Simulation summary

Task: estimate the GW (G₀W₀@r²SCAN) result for AgAu3Ga4O8 (R-3m).
Answer: calculated smallest direct gap 1.306 eV

Task: estimate the PBEsol result for rhombohedral KLaIn<sub>2</sub>Cl<sub>6</sub> (potassium lanthanum indium chloride) (R3, rhombohedral) (remark: without LO-TO splitting).
Answer: highest zone-center phonon frequency 243 cm-1

Q: What does PBEsol give for triclinic Cs<sub>2</sub>Cu<sub>2</sub>ZrTe<sub>4</sub> (cesium copper zirconium telluride) (P1, triclinic) (remark: doubtful: the gap is so narrow that the bands may be inverted)?
A: The mean electron effective mass is 1.53 m_e.

Task: estimate the PBEsol result for orthorhombic MnGe<sub>4</sub>Se<sub>5</sub> (Immm, orthorhombic).
Answer: volume 21.0 Å³/atom

Task: estimate the r²SCAN+D3(BJ) result for trigonal YFeI (yttrium iron iodide) (P-3m1, trigonal) (same cell size and shape as YGaI).
Answer: net magnetic moment 0.62 μB/atom

Task: estimate the r²SCAN+D3(BJ) result for cubic Cs<sub>2</sub>AgBiBr<sub>6</sub> (P = 1.5 GPa).
Answer: mean electron effective mass 0.29 m_e

Task: estimate the OFR2 result for tetragonal Zr<sub>2</sub>Si (zirconium silicide) (I4/mcm, tetragonal).
Answer: formation energy -0.80 eV/atom
Experiment gives it a formation enthalpy of -210 kJ/mol (298 K).

Task: estimate the BEEF-vdW result for Ni5CuAl4 (P4/mmm).
Answer: lowest optical phonon at the zone centre (negative if imaginary) 95.62 cm⁻¹